Calculations on a Ga atom (neighbours O at 1.80, 1.89 and 1.99 Å; H at 1.59 Å; nearest metal Zn at 3.20 Å; 1.59 Å from the defect) at an O vacancy holding one H (charge -1; as H on metal; the missing O was bonded to 2 In, 1 Ga and 1 Zn; nearest metals Ga at 1.7 Å, Zn at 2.6 Å, In at 2.6 Å, In at 3.0 Å and Zn at 3.4 Å) in InGaZnO₄ in a low-density amorphous state at 4.75 g/cm³ with r²SCAN ΔSCF (remark: not checked against measurements; a learned potential made the glass; it may ionize in a larger cell; metals trap two of the electrons, and in HSE06 such forms are almost never as stable as charge +1; includes a lasting rearrangement of the glass; without the cell's charged background, about 0.2 eV higher per unit of positive charge) yield a Ga 2p binding energy relative to the average for gallium in the defect-free film of -0.26 eV.